tetragonal Sc₇As₃Se in P4/nmm was studied in r²SCAN, where its elongation of the Wulff shape equals 1, its flatness of the equilibrium crystal habit equals 1.39, its relative area of the most exposed facet family in the Wulff construction equals 43 %, its weighted surface energy γ̄ (Wulff shape) equals 0.92 J/m2, its ΔE_f (5 nm particle) equals -1.059 eV/atom and its sphericity (Wulff construction) equals 0.88.
Within r²SCAN, orthorhombic Zr₂Ti₂N₃ in Cmmm is found to have an elongation of the Wulff shape of 1.2, a flatness of the equilibrium crystal habit of 1.03, a relative area of the most exposed facet family in the Wulff construction of 69 %, a weighted surface energy γ̄ (Wulff shape) of 1.72 J/m2, a ΔE_f (5 nm particle) of -1.552 eV/atom and a sphericity (Wulff construction) of 0.82.
cubic AlTi₃N₄ in Pm3̄m was studied in r²SCAN, where its elongation of the Wulff shape equals 1, its flatness of the equilibrium crystal habit equals 1, its weighted surface energy γ̄ (Wulff shape) equals 1.39 J/m2 and its ΔE_f (5 nm particle) equals -1.576 eV/atom.
Within r²SCAN, Ni4Cu20Be22PbSn in Amm2 is found to have an elongation of the Wulff shape of 1.01, a flatness of the equilibrium crystal habit of 7.56, a relative area of the most exposed facet family in the Wulff construction of 79 %, a weighted surface energy γ̄ (Wulff shape) of 0.56 J/m2 and a ΔE_f (5 nm particle) of -0.044 eV/atom.
Within r²SCAN, monoclinic HfTi₅N₅ in C2/m is found to have an elongation of the Wulff shape of 1, a flatness of the equilibrium crystal habit of 1.05, a relative area of the most exposed facet family in the Wulff construction of 33 %, a weighted surface energy γ̄ (Wulff shape) of 1.69 J/m2, a ΔE_f (5 nm particle) of -1.638 eV/atom and a sphericity (Wulff construction) of 0.81.
Within r²SCAN, monoclinic Hf₅BN₃ in Cm is found to have an elongation of the Wulff shape of 1.06, a flatness of the equilibrium crystal habit of 1.03, a weighted surface energy γ̄ (Wulff shape) of 1.85 J/m2, a ΔE_f (5 nm particle) of -1.255 eV/atom and a sphericity (Wulff construction) of 0.84.
monoclinic CsTi₂₄O₆N₂₁ in Cm was studied in r²SCAN, where its elongation of the Wulff shape equals 1, its flatness of the equilibrium crystal habit equals 5.64, its relative area of the most exposed facet family in the Wulff construction equals 75 %, its weighted surface energy γ̄ (Wulff shape) equals 0.72 J/m2, its ΔE_f (5 nm particle) equals -2.060 eV/atom and its sphericity (Wulff construction) equals 0.57.
rhombohedral LaEu₂ in R3̄m was studied in r2SCAN+rVV10, where its elongation of the Wulff shape equals 1, its flatness of the equilibrium crystal habit equals 1.08, its relative area of the most exposed facet family in the Wulff construction equals 28 %, its weighted surface energy γ̄ (Wulff shape) equals 0.72 J/m2, its ΔE_f (5 nm particle) equals 0.220 eV/atom and its sphericity (Wulff construction) equals 0.96.
tetragonal YPd₅Si in P4/mmm was studied in r²SCAN, where its elongation of the Wulff shape equals 1, its flatness of the equilibrium crystal habit equals 1.01, its relative area of the most exposed facet family in the Wulff construction equals 35 %, its weighted surface energy γ̄ (Wulff shape) equals 1.68 J/m2, its ΔE_f (5 nm particle) equals -0.623 eV/atom and its sphericity (Wulff construction) equals 0.96.
Within rev-vdW-DF2, orthorhombic ZrSe₅ in Cmcm is found to have an elongation of the Wulff shape of 1.44, a flatness of the equilibrium crystal habit of 3.18, a relative area of the most exposed facet family in the Wulff construction of 55 %, a weighted surface energy γ̄ (Wulff shape) of 0.29 J/m2, a ΔE_f (5 nm particle) of -0.626 eV/atom and a sphericity (Wulff construction) of 0.70.
trigonal Zr₈O₂N in P3̄m1 was studied in r²SCAN, where its elongation of the Wulff shape equals 1, its flatness of the equilibrium crystal habit equals 1.04, its relative area of the most exposed facet family in the Wulff construction equals 40 %, its weighted surface energy γ̄ (Wulff shape) equals 1.55 J/m2, its ΔE_f (5 nm particle) equals -1.158 eV/atom and its sphericity (Wulff construction) equals 0.93.
Within r2SCAN+rVV10, monoclinic CsRbWMo₂Tc₃Sb₃Se₃ in P2₁/m is found to have an elongation of the Wulff shape of 3.73, a flatness of the equilibrium crystal habit of 1.02, a relative area of the most exposed facet family in the Wulff construction of 29 %, a weighted surface energy γ̄ (Wulff shape) of 0.38 J/m2, a ΔE_f (5 nm particle) of -0.374 eV/atom and a sphericity (Wulff construction) of 0.76.